DFT results

- MgTiNi2Bi2 [R3m], (11-20) surface, 8.6 Å film: PW91 (remark: doubtful: it includes the strain energy of another functional's geometry) E_surf 1.0 J m⁻²
- bismuth indate(100) slab [Pnma, no. 62], thickness t = 9.1 Å: GGA-PBE E_surf 0.6 J m⁻²
- RhSn [P213], (001) surface, 5.1 Å film: MACE-MPA-0 (machine-learned potential) E_surf 0.9 J m⁻²
- SrAl2Si2(11-20) slab [P-3m1, no. 164], thickness t = 8.4 Å: GGA-PBE (remark: doubtful: it includes the strain energy of another functional's geometry) E_surf 0.8 J m⁻²
- TiSiGe(100) slab [C2/m, no. 12], thickness t = 13.7 Å: DFT-LDA (remark: doubtful: it includes the strain energy of another functional's geometry) E_surf 1.7 J m⁻²
- alpha-calcium hydride(100) slab, thickness t = 5.9 Å: PBE+D3 (remark: doubtful: it includes the strain energy of another functional's geometry) E_surf 0.8 J m⁻²
- AgAu2(010) slab [Immm, no. 71], thickness t = 4.1 Å: EAM (force field) E_surf 1.0 J m⁻²
- Sr2InSbN4(100) slab [C2/m, no. 12], thickness t = 17.4 Å: MACE-MPA-0 (machine-learned potential) E_surf 1.2 J m⁻²
- LaB6 [Pm-3m], (110) surface, 8.8 Å film: AM05 (remark: doubtful: it includes the strain energy of another functional's geometry) E_surf 3.2 J m⁻²
- Al5P4As(11-20) slab [R3m, no. 160], thickness t = 7.9 Å: LAK (remark: doubtful: it includes the strain energy of another functional's geometry) E_surf 1.0 J m⁻²
- Mn3Ir [P63/mmc], (10-10) surface, 4.4 Å film: PET-OMat-S (machine-learned potential) E_surf 2.7 J m⁻²
- C49 titanium disilicide(001) slab, thickness t = 8.8 Å: revPBE (remark: doubtful: it includes the strain energy of another functional's geometry) E_surf 1.5 J m⁻²
- molybdenum diphosphide(010) slab [Cmc21, no. 36], thickness t = 5.6 Å: GGA-PBE (remark: doubtful: it includes the strain energy of another functional's geometry) E_surf 1.3 J m⁻²
- ZrSiC2(11-20) slab [P63mc, no. 186], thickness t = 5.0 Å: optB88-vdW (remark: doubtful: it includes the strain energy of another functional's geometry) E_surf 1.8 J m⁻²
- PdBiSb(110) slab [P-1, no. 2], thickness t = 9.4 Å: GGA-PBE E_surf 0.5 J m⁻²
- galena (lead(II) sulfide) [Fm-3m, no. 225], (110) surface plane, thickness t = 8.3 Å: GGA-PBEsol E_surf 0.3 J m⁻²
- alpha-diplatinum silicide(100) slab, thickness t = 11.9 Å: PET-OMAD-S (machine-learned potential) (remark: doubtful) E_surf 1.6 J m⁻²
- Ga2AlPAs2(010) slab [Cm, no. 8], thickness t = 7.9 Å: PBEsol+D3(BJ) (remark: doubtful: it includes the strain energy of another functional's geometry) E_surf 1.0 J m⁻²
- Ga2NAs(11-20) slab [P3m1, no. 156], thickness t = 5.4 Å: PW91 (remark: doubtful: it includes the strain energy of another functional's geometry) E_surf 0.3 J m⁻²
- WMoC(001) slab [P21212, no. 18], thickness t = 12.0 Å: PET-MAD-S 1.6 (machine-learned potential) E_surf 3.4 J m⁻²
- antifluorite lithium selenide(111) slab, thickness t = 13.7 Å: GGA-PBEsol E_surf 0.3 J m⁻²
- NbW [Cmme], (010) surface, 4.6 Å film: DFT-LDA (remark: doubtful: it includes the strain energy of another functional's geometry) E_surf 3.0 J m⁻²
- dimolybdenum carbide(010) slab [Pbcn, no. 60], thickness t = 6.1 Å: revPBE (remark: doubtful: it includes the strain energy of another functional's geometry) E_surf 3.0 J m⁻²
- 4H-zinc sulphide(11-20) slab, thickness t = 7.6 Å: SevenNet-l3i5 (machine-learned potential) E_surf 0.4 J m⁻²